1. Cl-terminated Si(100)-(2×1), one Cl per dimer atom, etch step (*Si)GeCl3 + HCl(g) → *SiH + GeCl4(g) (HCl breaking the last Ge-Si back bond; once the site has reacted with 2 Cl2; Ge in place of the reacting Si atom), 1.18 nm² slab cell: r2SCAN+rVV10 (remark: includes the strain of a crowded layer) zero-point correction to the activation barrier (from an intermediate) -0.02 eV, zero-point correction to the transition-state energy (relative to the separated reactants) -0.02 eV, zero-point correction to the adsorption energy before reaction 0.03 eV, zero-point correction to the reaction energy (from the separated reactants to the separated products) 0.06 eV
2. (101) surface of α-cristobalite SiO2 with a single-silanol density of 4.9 nm⁻², etch step (*O)2SiF2 + PF3(g) → (*O)SiF3 + *OPF2 (PF3 breaking the Si-O back bond; once the site has reacted with 1 HF), A_cell = 1.63 nm²: r2SCAN+rVV10 zero-point correction to the activation barrier (from the adsorbed state) 0.00 eV, zero-point correction to the transition-state energy (relative to the separated reactants) 0.01 eV, zero-point correction to the adsorption energy before reaction 0.01 eV, zero-point correction to the reaction energy (from the separated reactants to the product) 0.04 eV